First-principles data

We ran DFT-PBEsol on AlGaNP [#31] and found that its bulk modulus is 114 GPa. We ran SevenNet-0 (machine-learned potential) on Ba₂Ca₂LiMg₃Zn₄ [#6] and found that its bulk modulus is 25 GPa.